Computed values

| Crystal | Symmetry | System | Functional | Remark | Highest phonon wavenumber at q = 0 (without LO–TO splitting) [1/cm] |
|---|---|---|---|---|---|
| CaAl2O4 | P21/m | +0.8% biaxial strain in the (001) plane | HSE | without LO-TO splitting | 729 |
| Ta2GaC | R3m | - | rev-vdW-DF2 | without LO-TO splitting | 659 |
| ZrCu3S4 | P-43m | - | HSE | without LO-TO splitting | 417 |
| Li2Al | Cmcm | on the lattice of Li2Ga | r²SCAN | without LO-TO splitting | 453 |